Simulation summary

[HSEsol] LaGa₃Al (I4mm), (100) surface plane, d_slab = 4.5 Å: work function = 4.41 eV
[BEEF-vdW] Mg₃La₂Co₂ (C2/m), (100) surface plane, d_slab = 5.0 Å: work function = 2.95 eV
[PBEsol] LaYAg₂ (P4/mmm), (110) surface plane, d_slab = 10.3 Å: work function = 3.04 eV
[r²SCAN] Zr₆Ga₂Al (P6̄2m), (101̄0) surface plane, d_slab = 6.5 Å: work function = 3.58 eV
[PBEsol] BaZn2Sb2 (P4/nmm), (100) surface, 7.6 Å film: work function = 3.69 eV
[r2SCAN+D3(BJ)-ATM] La₃PdGe₃ (Imm2), (100) surface plane, d_slab = 10.6 Å: work function = 2.94 eV
[r2SCAN+D3(BJ)] PtTa2S4Se2 (C2/m), sheet, 2 layers: work function = 5.26 eV
[r²SCAN] Hf₂InC (hafnium indium carbide) (R3m), (112̄0) surface plane, d_slab = 9.8 Å: work function = 3.38 eV
[optPBE-vdW] CdSnZn₂Te₄ (C2/m), (100) surface plane, d_slab = 6.8 Å: work function = 4.84 eV
[rVV10] ordered HfS₁.₅Te₀.₅ (Pm), freestanding sheet, thickness of 2 layers (remark: doubtful): work function = 5.06 eV
[LDA] Au₃Cu (R3̄m), (112̄0) surface plane, d_slab = 4.3 Å: work function = 5.14 eV
[r²SCAN] TaNbMoP3 (Amm2), (010) surface, 8.1 Å film (remark: doubtful: the cells may differ in a second way, such as a distortion that only some of them made, so their differences needn't come from the stated change): work function = 4.32 eV